DFT results

Within LAK on r2SCAN geometries, an O atom (neighbours Ga at 1.87 Å (which has 4 O), Zn at 1.97 Å (3 O), In at 2.17 Å (5 O), Zn at 2.34 Å (3 O); 2.69 Å from the defect) at interstitial H (charge -1; as H on metal; nearest metals Zn at 1.6 Å, Zn at 1.8 Å, Zn at 3.3 Å, Ga at 3.4 Å and Ga at 3.7 Å) in InGaZnO4 in a low-density amorphous state at 5.24 g/cm³ (remark: such values missed their lab check; a learned potential made the glass; usually not the lowest form at this charge; the sign means little, as η is near 1) is found to have a C_Q (e²qQ/h) of ¹⁷O of 2.28 MHz and a η (EFG) of 0.99.